PBE+D3(BJ) gives the (100) facet of Ga3NAs2 in I-4m2, no. 119 (7.6 Å slab) (remark: doubtful: it includes the strain energy of another functional's geometry) a surface energy γ of 0.7 J/m².

PBE+D3 predicts that the (110) facet of rutile-type silica (8.9 Å slab) has an electron affinity χ of 4.4 eV. When SiO2 (amorphous) is measured, the electron affinity is 0.9 eV (298 K).